Relaxed structures from a DFT study of Au on Si's site in SiGe (F-43m)

They can include metastable forms and reference structures, such as a clean host or a free molecule. Learned potentials proposed many of the starting structures, and made any amorphous part.

A periodic cell (AuGe108Si107, charge +1, net moment 2 μB), relaxed in HSE06:
216
Lattice="-0.0001 0 -16.6403 16.6402 0 0.0001 0 -16.6402 0" pbc="T T T"
Ge 13.862 -13.869 -16.635
Ge 5.552 -5.544 -16.635
Ge 13.846 -2.773 -16.636
Ge 5.567 0.001 -16.637
Ge 16.548 -16.634 -16.548
Ge 2.866 -2.779 -16.549
Si 12.473 -15.254 -15.252
Si 4.156 -12.489 -15.258
Si 9.708 -12.474 -15.254
Si 15.257 -12.484 -15.258
Si 1.387 -9.706 -15.256
Si 6.928 -9.709 -15.256
Si 12.485 -9.704 -15.256
Si 4.156 -6.929 -15.258
Si 9.705 -6.939 -15.254
Si 15.257 -6.924 -15.258
Si 6.94 -4.159 -15.252
Si 9.707 -1.386 -15.251
Si 1.395 -15.268 -15.248
Si 6.943 -15.246 -15.249
Si 12.47 -4.167 -15.249
Si 1.377 -4.144 -15.248
Si 4.211 -1.362 -15.203
Si 15.202 -1.411 -15.203
Ge 8.324 -16.638 -13.865
Ge 5.547 -13.866 -13.867
Ge 11.091 -13.861 -13.866
Ge 16.634 -13.868 -13.862
Ge 2.772 -11.097 -13.873
Ge 8.318 -11.09 -13.867
Ge 13.868 -11.094 -13.869
Ge 0.001 -8.316 -13.873
Ge 5.545 -8.319 -13.869
Ge 11.095 -8.322 -13.867
Ge 8.322 -5.552 -13.866
Ge 2.779 -5.544 -13.862
Ge 13.867 -5.547 -13.867
Ge 11.089 -2.775 -13.865
Ge 13.834 -16.63 -13.835
Ge 5.578 -2.783 -13.835
Ge 16.636 -2.773 -13.847
Ge 2.777 0.001 -13.847
Si 9.708 -15.25 -12.479
Si 15.251 -15.254 -12.474
Si 4.165 -15.246 -12.471
Si 1.39 -12.479 -12.48
Si 6.933 -12.478 -12.481
Si 12.481 -12.477 -12.482
Si 4.158 -9.709 -12.486
Si 9.707 -9.706 -12.481
Si 15.255 -9.704 -12.486
Si 1.383 -6.934 -12.48
Si 6.932 -6.936 -12.482
Si 12.48 -6.935 -12.481
Si 4.162 -4.159 -12.474
Si 9.706 -4.163 -12.479
Si 15.249 -4.167 -12.471
Si 1.386 -1.386 -12.469
Si 6.951 -1.379 -12.463
Si 12.462 -1.394 -12.463
Ge -0.002 -16.638 -11.088
Ge 5.549 -16.638 -11.09
Ge 11.086 -16.636 -11.087
Ge 2.774 -13.861 -11.09
Ge 8.319 -13.864 -11.095
Ge 13.865 -13.861 -11.091
Ge 5.547 -11.09 -11.096
Ge 11.093 -11.093 -11.094
Ge 16.638 -11.09 -11.097
Ge 2.775 -8.323 -11.097
Ge 8.32 -8.32 -11.094
Ge 13.866 -8.322 -11.096
Ge -0.001 -5.552 -11.09
Ge 5.548 -5.552 -11.092
Ge 11.094 -5.549 -11.095
Ge 2.774 -2.775 -11.088
Ge 8.327 -2.777 -11.087
Ge 13.864 -2.775 -11.089
Si 6.935 -15.25 -9.706
Si 12.479 -15.25 -9.708
Si 1.387 -15.249 -9.707
Si 4.16 -12.474 -9.706
Si 9.707 -12.479 -9.707
Si 15.253 -12.474 -9.708
Si 1.387 -9.707 -9.708
Si 6.933 -9.706 -9.707
Si 12.48 -9.706 -9.707
Si 4.16 -6.939 -9.709
Si 9.707 -6.934 -9.707
Si 15.253 -6.939 -9.706
Si 1.387 -4.164 -9.707
Si 6.935 -4.163 -9.708
Si 12.479 -4.163 -9.706
Si 4.163 -1.386 -9.707
Si 9.707 -1.386 -9.707
Si 15.251 -1.386 -9.707
Ge 2.775 -16.638 -8.326
Ge 8.327 -16.636 -8.328
Ge 13.864 -16.638 -8.325
Ge -0.001 -13.861 -8.325
Ge 5.548 -13.861 -8.323
Ge 11.094 -13.864 -8.32
Ge 2.775 -11.09 -8.318
Ge 8.32 -11.093 -8.321
Ge 13.866 -11.091 -8.319
Ge 5.547 -8.322 -8.319
Ge 11.093 -8.32 -8.321
Ge 16.638 -8.323 -8.318
Ge 2.774 -5.552 -8.325
Ge 13.865 -5.552 -8.323
Ge 8.319 -5.549 -8.32
Ge -0.001 -2.775 -8.326
Ge 5.549 -2.775 -8.325
Ge 11.087 -2.777 -8.327
Si 6.951 -1.394 -6.951
Si 12.463 -1.379 -6.951
Si 4.162 -15.254 -6.941
Si 9.706 -15.25 -6.935
Si 15.249 -15.246 -6.944
Si 1.383 -12.479 -6.935
Si 6.932 -12.477 -6.933
Si 12.481 -12.478 -6.933
Si 4.158 -9.704 -6.929
Si 9.707 -9.706 -6.934
Si 15.255 -9.709 -6.929
Si 1.39 -6.934 -6.935
Si 6.933 -6.935 -6.934
Si 12.481 -6.936 -6.933
Si 4.165 -4.167 -6.944
Si 9.708 -4.163 -6.935
Si 15.251 -4.159 -6.94
Si 1.387 -1.386 -6.945
Ge 5.579 -16.63 -5.58
Ge 2.779 -13.868 -5.552
Ge 16.634 -5.545 -5.553
Ge 2.778 -2.773 -5.568
Ge 8.325 -2.775 -5.55
Ge 13.835 -2.782 -5.579
Ge 16.636 0.001 -5.567
Ge 11.089 -16.638 -5.55
Ge 8.323 -13.861 -5.549
Ge 13.867 -13.866 -5.547
Ge 0.001 -11.097 -5.542
Ge 5.545 -11.094 -5.545
Ge 11.095 -11.091 -5.547
Ge 2.772 -8.316 -5.542
Ge 8.318 -8.322 -5.547
Ge 13.869 -8.319 -5.545
Ge 11.091 -5.552 -5.549
Ge 5.547 -5.547 -5.547
Si 1.378 -15.268 -4.167
Si 6.94 -15.254 -4.163
Si 12.471 -15.246 -4.165
Si 4.156 -12.484 -4.157
Si 9.705 -12.474 -4.161
Si 15.257 -12.489 -4.157
Si 1.387 -9.706 -4.159
Si 6.929 -9.704 -4.159
Si 12.485 -9.709 -4.159
Si 4.157 -6.924 -4.157
Si 9.708 -6.939 -4.161
Si 15.257 -6.929 -4.157
Si 6.943 -4.167 -4.165
Si 12.474 -4.159 -4.163
Si 1.395 -4.145 -4.167
Si 4.211 -1.411 -4.212
Si 9.707 -1.386 -4.163
Si 15.203 -1.362 -4.211
Ge 2.866 -16.633 -2.867
Ge 16.548 -2.78 -2.867
Ge 8.326 -16.638 -2.775
Ge 0.007 -13.88 -2.767
Ge 5.552 -13.869 -2.78
Ge 11.089 -13.861 -2.774
Ge 2.772 -11.094 -2.772
Ge 8.317 -11.09 -2.776
Ge 13.872 -11.097 -2.773
Ge 0.001 -8.318 -2.773
Ge 5.541 -8.316 -2.773
Ge 11.096 -8.323 -2.776
Ge 8.324 -5.551 -2.775
Ge 2.766 -5.533 -2.767
Ge 13.862 -5.544 -2.78
Ge 5.567 -2.773 -2.778
Ge 11.088 -2.775 -2.775
Ge 13.847 0.001 -2.778
Si 4.166 -15.268 -1.378
Si 15.248 -15.268 -1.396
Si 9.707 -15.249 -1.387
Si 1.387 -12.483 -1.387
Si 6.934 -12.479 -1.384
Si 12.48 -12.479 -1.391
Si 4.158 -9.706 -1.387
Si 9.707 -9.707 -1.387
Si 15.256 -9.706 -1.387
Si 1.387 -6.929 -1.387
Si 6.934 -6.934 -1.391
Si 12.48 -6.934 -1.384
Si 9.707 -4.164 -1.387
Si 4.166 -4.145 -1.396
Si 15.247 -4.145 -1.378
Au 1.386 -1.386 -1.388
Si 6.945 -1.386 -1.387
Si 12.469 -1.386 -1.387
Ge 11.088 -16.638 0.001
Ge 2.766 -13.88 -0.007
Ge 8.324 -13.861 0
Ge 0.001 -11.094 -0.002
Ge 5.541 -11.097 -0.002
Ge 11.096 -11.09 0.001
Ge 2.772 -8.318 -0.002
Ge 8.317 -8.323 0.001
Ge 13.872 -8.316 -0.002
Ge 11.089 -5.552 0
Ge 0.007 -5.533 -0.007
Ge 8.326 -2.775 0.001

A periodic cell (AuGe108Si107, charge +1, net moment 2 μB), relaxed in HSE06:
216
Lattice="-0.0001 0 -16.6403 16.6402 0 0.0001 0 -16.6402 0" pbc="T T T"
Ge 13.861 -13.868 -16.634
Ge 11.096 -11.09 -16.638
Ge 8.317 -8.323 -16.639
Ge 5.552 -5.545 -16.634
Ge 13.847 -2.773 -16.636
Ge 5.567 0 -16.636
Ge 16.547 -16.633 -16.548
Ge 2.867 -2.78 -16.548
Si 12.473 -15.254 -15.251
Si 4.156 -12.49 -15.257
Si 9.708 -12.474 -15.253
Si 15.257 -12.484 -15.257
Si 1.387 -9.707 -15.256
Si 6.928 -9.709 -15.255
Si 12.485 -9.704 -15.255
Si 4.157 -6.93 -15.257
Si 9.706 -6.939 -15.253
Si 15.257 -6.924 -15.257
Si 6.94 -4.159 -15.251
Si 9.707 -1.387 -15.251
Si 1.395 -15.269 -15.247
Si 6.943 -15.246 -15.249
Si 12.47 -4.167 -15.249
Si 1.378 -4.145 -15.247
Si 4.211 -1.363 -15.202
Si 15.202 -1.41 -15.202
Ge 8.324 -16.638 -13.864
Ge 5.547 -13.867 -13.867
Ge 11.091 -13.861 -13.865
Ge 16.634 -13.869 -13.862
Ge 2.772 -11.097 -13.873
Ge 8.318 -11.091 -13.867
Ge 13.869 -11.094 -13.869
Ge 0.001 -8.316 -13.873
Ge 5.545 -8.319 -13.869
Ge 11.095 -8.323 -13.867
Ge 8.323 -5.552 -13.865
Ge 2.779 -5.545 -13.862
Ge 13.867 -5.547 -13.867
Ge 11.089 -2.775 -13.864
Ge 13.834 -16.63 -13.834
Ge 5.579 -2.783 -13.835
Ge 16.636 -2.773 -13.847
Ge 2.777 0 -13.847
Si 9.707 -15.25 -12.479
Si 15.251 -15.254 -12.473
Si 4.165 -15.246 -12.471
Si 1.39 -12.479 -12.48
Si 6.933 -12.478 -12.481
Si 12.481 -12.478 -12.481
Si 4.158 -9.709 -12.485
Si 9.707 -9.707 -12.48
Si 15.255 -9.704 -12.485
Si 1.383 -6.934 -12.48
Si 6.932 -6.936 -12.482
Si 12.481 -6.935 -12.481
Si 4.162 -4.159 -12.474
Si 9.706 -4.163 -12.479
Si 15.249 -4.167 -12.471
Si 1.387 -1.387 -12.469
Si 6.951 -1.38 -12.463
Si 12.462 -1.394 -12.463
Ge -0.001 -16.638 -11.088
Ge 5.549 -16.638 -11.089
Ge 11.086 -16.636 -11.087
Ge 2.774 -13.862 -11.09
Ge 8.319 -13.864 -11.094
Ge 13.865 -13.861 -11.091
Ge 5.547 -11.091 -11.095
Ge 11.093 -11.093 -11.093
Ge 16.638 -11.09 -11.096
Ge 2.775 -8.323 -11.097
Ge 8.32 -8.321 -11.093
Ge 13.867 -8.323 -11.095
Ge -0.001 -5.552 -11.09
Ge 5.549 -5.552 -11.091
Ge 11.094 -5.549 -11.094
Ge 2.775 -2.775 -11.088
Ge 8.327 -2.777 -11.087
Ge 13.864 -2.775 -11.089
Si 6.935 -15.25 -9.706
Si 12.478 -15.25 -9.708
Si 1.387 -15.249 -9.707
Si 4.16 -12.474 -9.706
Si 9.707 -12.48 -9.707
Si 15.253 -12.474 -9.708
Si 1.387 -9.707 -9.707
Si 6.933 -9.707 -9.707
Si 12.48 -9.707 -9.707
Si 4.16 -6.94 -9.708
Si 9.707 -6.934 -9.707
Si 15.253 -6.939 -9.706
Si 1.387 -4.164 -9.707
Si 6.935 -4.163 -9.708
Si 12.479 -4.163 -9.706
Si 4.163 -1.387 -9.707
Si 9.707 -1.387 -9.707
Si 15.251 -1.387 -9.707
Ge 2.775 -16.638 -8.326
Ge 8.327 -16.636 -8.327
Ge 13.864 -16.638 -8.325
Ge -0.001 -13.861 -8.324
Ge 5.548 -13.861 -8.323
Ge 11.094 -13.864 -8.319
Ge 2.775 -11.091 -8.317
Ge 8.32 -11.093 -8.32
Ge 13.867 -11.091 -8.318
Ge 5.547 -8.323 -8.318
Ge 11.093 -8.321 -8.32
Ge 16.638 -8.323 -8.317
Ge 2.774 -5.552 -8.324
Ge 13.865 -5.552 -8.323
Ge 8.32 -5.549 -8.319
Ge -0.001 -2.775 -8.326
Ge 5.55 -2.775 -8.325
Ge 11.087 -2.777 -8.327
Si 6.951 -1.394 -6.951
Si 12.463 -1.379 -6.951
Si 4.162 -15.254 -6.94
Si 9.706 -15.25 -6.935
Si 15.248 -15.246 -6.943
Si 1.383 -12.479 -6.934
Si 6.932 -12.478 -6.932
Si 12.481 -12.478 -6.933
Si 4.158 -9.704 -6.929
Si 9.707 -9.707 -6.933
Si 15.255 -9.709 -6.928
Si 1.39 -6.934 -6.934
Si 6.933 -6.935 -6.933
Si 12.481 -6.936 -6.932
Si 4.165 -4.168 -6.944
Si 9.708 -4.163 -6.935
Si 15.252 -4.159 -6.94
Si 1.387 -1.387 -6.945
Ge 5.579 -16.631 -5.579
Ge 2.779 -13.869 -5.552
Ge 16.634 -5.545 -5.552
Ge 2.778 -2.774 -5.568
Ge 13.835 -2.783 -5.579
Ge 16.636 0.001 -5.568
Ge 11.089 -16.638 -5.55
Ge 8.322 -13.861 -5.548
Ge 13.867 -13.867 -5.547
Ge 0.001 -11.097 -5.541
Ge 5.545 -11.094 -5.545
Ge 11.095 -11.091 -5.547
Ge 2.772 -8.316 -5.541
Ge 8.318 -8.323 -5.547
Ge 13.869 -8.319 -5.545
Ge 11.091 -5.552 -5.548
Ge 5.547 -5.547 -5.547
Ge 8.325 -2.775 -5.55
Si 1.377 -15.269 -4.166
Si 6.94 -15.254 -4.162
Si 12.47 -15.246 -4.165
Si 4.156 -12.484 -4.156
Si 9.705 -12.474 -4.16
Si 15.257 -12.489 -4.156
Si 1.387 -9.707 -4.158
Si 6.929 -9.704 -4.158
Si 12.485 -9.709 -4.158
Si 4.157 -6.924 -4.157
Si 9.708 -6.939 -4.16
Si 15.257 -6.929 -4.156
Si 6.943 -4.167 -4.165
Si 12.474 -4.159 -4.162
Si 1.396 -4.145 -4.167
Si 4.211 -1.412 -4.211
Si 9.707 -1.387 -4.163
Si 15.202 -1.362 -4.211
Ge 2.865 -16.635 -2.867
Ge 16.549 -2.779 -2.867
Ge 8.326 -16.639 -2.775
Ge 0.006 -13.88 -2.766
Ge 5.551 -13.869 -2.779
Ge 11.089 -13.862 -2.774
Ge 2.772 -11.095 -2.772
Ge 8.317 -11.091 -2.775
Ge 13.872 -11.097 -2.772
Ge 0.002 -8.319 -2.772
Ge 5.541 -8.316 -2.772
Ge 11.097 -8.323 -2.775
Ge 8.324 -5.552 -2.774
Ge 2.767 -5.533 -2.766
Ge 13.862 -5.544 -2.779
Ge 5.567 -2.774 -2.778
Ge 11.088 -2.775 -2.775
Ge 13.846 0.001 -2.777
Si 4.165 -15.27 -1.378
Si 15.246 -15.268 -1.395
Si 9.707 -15.249 -1.387
Si 1.387 -12.484 -1.387
Si 6.934 -12.48 -1.383
Si 12.479 -12.479 -1.39
Si 4.158 -9.707 -1.387
Si 9.707 -9.707 -1.387
Si 15.256 -9.707 -1.387
Si 1.387 -6.929 -1.387
Si 6.934 -6.934 -1.39
Si 12.48 -6.934 -1.383
Si 9.707 -4.164 -1.387
Si 4.167 -4.146 -1.395
Si 15.248 -4.144 -1.378
Au 1.387 -1.387 -1.385
Si 6.945 -1.387 -1.387
Si 12.469 -1.386 -1.387
Ge 11.088 -16.638 0.001
Ge 2.766 -13.88 -0.007
Ge 8.324 -13.862 0.001
Ge 0.001 -11.095 -0.001
Ge 5.541 -11.097 -0.001
Ge 2.772 -8.319 -0.001
Ge 13.872 -8.316 -0.001
Ge 11.09 -5.552 0.001
Ge 0.007 -5.533 -0.007
Ge 8.326 -2.775 0.001

A periodic cell (AuGe108Si107, charge -1), relaxed in HSE06:
216
Lattice="-0.0001 0 -16.6403 16.6402 0 0.0001 0 -16.6402 0" pbc="T T T"
Ge 13.852 -2.773 -16.631
Ge 5.561 0 -16.632
Ge 2.872 -2.659 -16.542
Ge 16.541 -0.115 -16.542
Si 1.355 -15.319 -15.265
Si 6.943 -15.247 -15.255
Si 4.139 -12.517 -15.274
Si 9.709 -12.468 -15.254
Si 15.259 -12.497 -15.259
Si 1.387 -9.707 -15.263
Si 6.919 -9.714 -15.258
Si 12.494 -9.7 -15.258
Si 4.155 -6.917 -15.259
Si 9.704 -6.945 -15.254
Si 15.274 -6.896 -15.274
Si 12.47 -4.167 -15.255
Si 1.419 -4.095 -15.264
Si 9.707 -1.387 -15.253
Si 12.474 -15.252 -15.248
Si 6.94 -4.162 -15.248
Si 4.255 -1.374 -15.158
Si 15.158 -1.399 -15.158
Ge 8.325 -16.637 -13.864
Ge 0.008 -13.885 -13.872
Ge 5.544 -13.87 -13.87
Ge 11.091 -13.858 -13.868
Ge 2.77 -11.107 -13.883
Ge 8.315 -11.089 -13.869
Ge 13.875 -11.098 -13.876
Ge 0.003 -8.306 -13.883
Ge 5.538 -8.316 -13.876
Ge 11.098 -8.325 -13.869
Ge 8.323 -5.555 -13.868
Ge 2.766 -5.529 -13.871
Ge 13.87 -5.544 -13.87
Ge 11.089 -2.776 -13.864
Ge 16.632 -2.773 -13.852
Ge 2.782 0 -13.853
Ge 13.807 -16.634 -13.807
Ge 5.607 -2.78 -13.807
Si 15.248 -15.252 -12.474
Si 4.158 -15.247 -12.471
Si 9.708 -15.248 -12.48
Si 1.382 -12.483 -12.485
Si 6.929 -12.478 -12.484
Si 12.483 -12.475 -12.484
Si 4.155 -9.714 -12.494
Si 9.707 -9.707 -12.481
Si 15.258 -9.7 -12.494
Si 1.391 -6.931 -12.484
Si 6.93 -6.938 -12.484
Si 12.484 -6.935 -12.484
Si 4.166 -4.162 -12.474
Si 9.705 -4.165 -12.48
Si 15.255 -4.167 -12.471
Si 1.387 -1.387 -12.473
Si 6.968 -1.381 -12.445
Si 12.445 -1.392 -12.445
Ge -0.001 -16.637 -11.09
Ge 5.549 -16.637 -11.089
Ge 11.078 -16.635 -11.078
Ge 2.774 -13.856 -11.089
Ge 8.317 -13.864 -11.096
Ge 13.868 -13.858 -11.091
Ge 0.001 -11.086 -11.101
Ge 5.545 -11.089 -11.098
Ge 11.094 -11.094 -11.094
Ge 2.772 -8.327 -11.101
Ge 8.32 -8.32 -11.094
Ge 13.869 -8.325 -11.098
Ge -0.001 -5.557 -11.089
Ge 5.546 -5.555 -11.091
Ge 11.096 -5.55 -11.096
Ge 2.774 -2.776 -11.09
Ge 8.335 -2.778 -11.078
Ge 13.864 -2.776 -11.089
Si 1.387 -15.247 -9.707
Si 6.933 -15.248 -9.705
Si 12.48 -15.248 -9.708
Si 4.159 -12.468 -9.704
Si 9.707 -12.481 -9.707
Si 15.254 -12.468 -9.71
Si 1.387 -9.707 -9.707
Si 6.933 -9.707 -9.707
Si 12.481 -9.707 -9.707
Si 4.159 -6.945 -9.71
Si 9.707 -6.933 -9.707
Si 15.254 -6.945 -9.704
Si 1.387 -4.166 -9.707
Si 6.933 -4.165 -9.708
Si 12.48 -4.165 -9.705
Si 4.161 -1.387 -9.707
Si 9.707 -1.387 -9.707
Si 15.252 -1.387 -9.707
Ge 2.774 -16.637 -8.324
Ge 8.335 -16.635 -8.335
Ge 13.864 -16.637 -8.325
Ge -0.001 -13.856 -8.325
Ge 5.546 -13.858 -8.323
Ge 11.096 -13.864 -8.317
Ge 2.772 -11.086 -8.312
Ge 8.32 -11.094 -8.32
Ge 13.869 -11.089 -8.315
Ge 0.001 -8.327 -8.312
Ge 5.545 -8.325 -8.315
Ge 11.094 -8.32 -8.32
Ge 2.774 -5.557 -8.325
Ge 13.868 -5.555 -8.323
Ge 8.317 -5.55 -8.317
Ge -0.001 -2.776 -8.324
Ge 5.549 -2.776 -8.325
Ge 11.078 -2.778 -8.335
Si 6.968 -1.392 -6.968
Si 12.445 -1.381 -6.968
Si 4.166 -15.252 -6.94
Si 9.705 -15.248 -6.933
Si 15.255 -15.247 -6.943
Si 1.391 -12.482 -6.929
Si 6.93 -12.475 -6.93
Si 12.484 -12.478 -6.929
Si 4.155 -9.7 -6.919
Si 9.707 -9.707 -6.933
Si 15.258 -9.713 -6.919
Si 1.383 -6.931 -6.929
Si 6.929 -6.935 -6.929
Si 12.484 -6.938 -6.93
Si 4.158 -4.167 -6.943
Si 9.708 -4.165 -6.933
Si 15.248 -4.162 -6.94
Si 1.387 -1.387 -6.941
Ge 5.607 -16.634 -5.607
Ge 2.782 -2.773 -5.561
Ge 13.807 -2.78 -5.607
Ge 16.632 0 -5.562
Ge 11.089 -16.637 -5.549
Ge 2.766 -13.885 -5.542
Ge 8.323 -13.858 -5.546
Ge 13.87 -13.869 -5.544
Ge 0.003 -11.107 -5.531
Ge 5.538 -11.098 -5.538
Ge 11.098 -11.089 -5.545
Ge 2.77 -8.306 -5.531
Ge 8.315 -8.325 -5.545
Ge 13.876 -8.316 -5.538
Ge 11.091 -5.555 -5.545
Ge 0.008 -5.528 -5.542
Ge 5.544 -5.544 -5.544
Ge 8.325 -2.776 -5.549
Si 4.255 -1.399 -4.255
Si 15.158 -1.373 -4.255
Si 6.94 -15.252 -4.166
Si 12.47 -15.247 -4.158
Si 4.155 -12.497 -4.155
Si 9.704 -12.468 -4.159
Si 1.387 -9.707 -4.15
Si 6.919 -9.7 -4.155
Si 12.494 -9.713 -4.155
Si 9.71 -6.945 -4.159
Si 15.259 -6.916 -4.155
Si 6.943 -4.167 -4.158
Si 12.474 -4.162 -4.166
Si 9.707 -1.387 -4.161
Si 1.418 -15.318 -4.149
Si 15.274 -12.517 -4.139
Si 4.139 -6.896 -4.139
Si 1.355 -4.094 -4.149
Ge 16.542 -2.658 -2.872
Ge 2.871 -0.115 -2.873
Ge 8.323 -16.637 -2.774
Ge 0.018 -13.935 -2.756
Ge 5.542 -13.885 -2.766
Ge 11.089 -13.856 -2.774
Ge 2.768 -11.107 -2.768
Ge 8.312 -11.086 -2.772
Ge 13.883 -11.107 -2.77
Ge 0.005 -8.306 -2.768
Ge 5.531 -8.306 -2.77
Ge 11.101 -8.327 -2.772
Ge 8.325 -5.557 -2.774
Ge 2.756 -5.478 -2.755
Ge 13.872 -5.528 -2.766
Ge 5.561 -2.773 -2.782
Ge 11.09 -2.776 -2.774
Ge 13.852 0 -2.782
Si 4.149 -15.319 -1.418
Si 15.264 -15.318 -1.355
Si 9.707 -15.247 -1.387
Si 1.387 -12.511 -1.387
Si 6.929 -12.483 -1.391
Si 12.484 -12.482 -1.383
Si 4.15 -9.707 -1.387
Si 9.707 -9.707 -1.387
Si 15.263 -9.707 -1.387
Si 1.387 -6.902 -1.387
Si 6.929 -6.931 -1.382
Si 12.485 -6.931 -1.391
Si 9.707 -4.166 -1.387
Si 4.149 -4.095 -1.355
Si 15.265 -4.094 -1.418
Au 1.387 -1.387 -1.386
Si 6.941 -1.387 -1.387
Si 12.473 -1.387 -1.387
Ge 11.09 -16.637 0.001
Ge 2.756 -13.935 -0.018
Ge 8.325 -13.856 0.001
Ge 13.871 -13.885 -0.008
Ge 0.005 -11.107 -0.005
Ge 5.531 -11.107 -0.003
Ge 11.101 -11.086 -0.001
Ge 2.768 -8.306 -0.005
Ge 8.312 -8.327 -0.001
Ge 13.883 -8.306 -0.003
Ge 11.089 -5.557 0.001
Ge 0.018 -5.478 -0.018
Ge 5.542 -5.529 -0.008
Ge 8.323 -2.776 0.001
